Computed values

Crystal	Space group	Case	Method	Volume [Å³ per atom]
PtS2Se2Sn	Pm, #6	at 6 GPa	r²SCAN+D3(BJ)	19.6